Simulation summary

## cobalt rhodium oxide (CoRh₃O₈) (space group R3̄m)
HSE results
remark: doubtful: it includes the strain energy of another functional's geometry
formation energy: -0.5 eV per atom

## Ta-Sn compound Ta₂Sn (space group P6₃/mmc)
r²SCAN results
formation energy: 0.2 eV per atom

## CsNaSeF6 (space group P312)
r²SCAN results
formation energy: -2.3 eV per atom

## Ti-Ta-W-Mo compound TiTaW₂Mo₄ (space group R3̄m)
rVV10 results
remark: doubtful: it includes the strain energy of another functional's geometry
formation energy: -0.1 eV per atom

## hafnium zirconium titanium nitride (Hf₂ZrTiN₄) (space group Pmm2)
mBEEF results
remark: doubtful: it includes the strain energy of another functional's geometry
formation energy: -1.8 eV per atom

## Ba₃SiSe₅ (space group I4/mcm)
MACE-MPA-0+D3(BJ) (machine-learned potential) results
formation energy: -1.6 eV per atom

## ReWS₂Se₂ (space group Cm)
r²SCAN+rVV10 results
formation energy: -0.5 eV per atom

## rubidium cesium mercury arsenide (RbCsHg₂As₂) (space group P3̄m1)
SevenNet-l3i5 (machine-learned potential) results
formation energy: -0.4 eV per atom

## BaAuAl2Ge (space group I4mm)
r²SCAN results
formation energy: -0.6 eV per atom

## Ta2Mo2CN3 (space group Pmm2)
r²SCAN results
formation energy: -0.7 eV per atom

## Cs₂SnF₃Br (space group I4mm)
HSE results
remark: doubtful: it includes the strain energy of another functional's geometry
formation energy: -2.4 eV per atom

## HRhS₂ (space group Pmn2₁)
r²SCAN+D3(BJ) results
formation energy: -0.5 eV per atom

## sodium magnesium antimonide (NaMg₄Sb₃) (space group R3̄m)
r²SCAN results
formation energy: -0.6 eV per atom

## In5Sb3S3 (space group Pmm2)
vdW-DF-cx results
remark: doubtful: it includes the strain energy of another functional's geometry
formation energy: -0.2 eV per atom

## CdSc₄P₄S (space group R3m)
WC results
formation energy: -0.9 eV per atom

## Zn5Cu4 (space group I4/mmm)
r²SCAN results
formation energy: -0.1 eV per atom

## barium strontium sulfide (BaSr₂S₃) (space group P3̄m1)
HSE results
remark: doubtful: it includes the strain energy of another functional's geometry
formation energy: -2.3 eV per atom

## Ir2Te (space group P63/mmc)
SOGGA results
formation energy: 0.4 eV per atom

## Cd₄S₂SeTe (space group C2/m)
PET-OMat-S (machine-learned potential) results
formation energy: -0.4 eV per atom

## ordered PbSi₀.₅Ge₁.₅ (space group P3m1)
rev-vdW-DF2 results
remark: doubtful: it includes the strain energy of another functional's geometry
formation energy: 0.3 eV per atom

## yttrium gold copper germanide (Y₂AuCuGe₂) (space group P3m1)
r²SCAN results
formation energy: -0.8 eV per atom

## As₂SSe₂ (space group C2/m)
vdW-DF2 results
formation energy: -0.1 eV per atom

## cadmium mercury selenide (Cd₂HgSe₃) (space group Cc)
MS2 results
remark: doubtful: it includes the strain energy of another functional's geometry
formation energy: -0.5 eV per atom

## tantalum tungsten nitride (TaWN) (space group P4/nmm)
r²SCAN results
formation energy: -0.8 eV per atom